{"formula": "Tl2HgSb2Te5", "sg": "R3m", "xc": "HSE06", "calculated Eg^dir [eV]": 0.46}
{"formula": "pyrite-type SnO2", "sg": "Pa-3", "xc": "r2SCANh", "calculated Eg^dir [eV]": 2.67, "mass per unit volume [g/cm^3]": 7.63, "ΔE vs. competing phases [meV per atom]": 104, "lab value": "SnO2 (tetragonal, P42/mnm): band gap = 3.6 eV, density = 6950 kg/m³ (293 K)"}